Simulation summary

crystal	space group	system	method	remark	result
O6 Sr1 V2	#12	Y atom occupying a Sr lattice site, 1 in 6	hybrid DFT (HSE06)	-	calculated max. energy gap near E_F 3.106 eV; calculated HOMO-LUMO energy gap ΔE_HL 0.128 eV; total spin moment per cell 1 μ_B; maximum atom-resolved spin moment 0.214 μ_B
Mg3 Pb5 S7 Se1	#8	neutral Se antisite on the Pb site (site 2 of 5), 48-atom cell	DFT (r2SCAN)	-	average outward displacement of the defect's nearest neighbors 0.005 Å; largest atomic shift in the host crystal 0.410 Å
BaLa2O2	I4/mmm	(101) surface, 12.2 Å film	DFT (r2SCAN)	-	average nearest-neighbor distance ⟨d_NN⟩ 2.680 Å; distance between the top and bottom atomic planes of the slab 10.52 Å; min. internuclear distance 2.276 Å
PdNi4Cu4	I4/mmm	(001) surface, 5.3 Å film	optPBE-vdW	doubtful: it includes the strain energy of another functional's geometry	E_surf 1.9 J/m2
Sr2Zn5Ge3	Cmm2	Al substituting for Zn (next to 1 Ge and 4 Zn), 1 in 15	hybrid DFT (HSE06)	doubtful	substitutional energy -0.1 eV
In3 Ni2	#164	Mn atom occupying an In lattice site (11-fold site), 1 in 18	HISS	doubtful: the average over energy may be far from the value at the Fermi level itself, and can even change the other way	electronic DOS in a window of about ±0.4 eV centered on the Fermi energy 0.259 states/eV per atom
Hf2 Rh1 V3	#166	-	LAK	-	electronic DOS in a window of about ±0.4 eV centered on the Fermi energy 0.710 states/eV per atom
L21 HfCo₂Al	-	neutral Co vacancy, 32-atom cell	PBEsol+DMFT	-	highest long-lived on-site d-electron moment in the paramagnetic (PM) phase 0.411 μ_B; largest instantaneous d-shell magnetic moment 1.447 μ_B
Hf1 Mo1 N2	#149	-	r2SCAN-L	-	electronic DOS in a window of about ±0.4 eV centered on the Fermi energy 0.337 states/eV per atom
As1 Ca1 Zn1(100)	#12	9.8 Å film	DFT (r2SCAN)	-	work function 3.3 eV
TaS2H	R3m	P substituting for S (site 1 of 2), 1 in 14	LAK	-	total spin moment per cell 1 μ_B; maximum atom-resolved spin moment 0.269 μ_B
Co4Pd	R-3m	(11-20) surface, 8.9 Å film	DFT (r2SCAN)	-	E_surf 2.1 J/m2